First-principles data

At the transition-state theory on r2SCAN+rVV10 level, the reaction O-H* + Zr(NMe2)4 → O-Zr(NMe2)3* + HNMe2 (Zr(NMe2)4 = tetrakis(dimethylamido)zirconium) at a full inhibitor layer of (dimethylamino)trimethylsilane (bound by SiMe3(NMe2) + H* → SiC3H9* + C2H7N; 2.8 per nm²), less one molecule per cell, on non-crystalline SiO₂ with 4.1 surface OH groups per square nanometer (supercell area 1.45 nm², p_gas = 10 Pa) (remark: not checked against measurements; from a constrained structure, not a true saddle; one patch of a glass that a learned potential made; the slab has a lower form; with estimated vibrations) shows a log10 of the site-normalised net rate (s⁻¹) at 150 °C, parallel reactions not considered of 0.4, a log10 of the site-normalised net rate (s⁻¹) at 250 °C, parallel reactions not considered of -0.7 and a log10 of the site-normalised net rate (s⁻¹) at 350 °C, parallel reactions not considered of -1.4.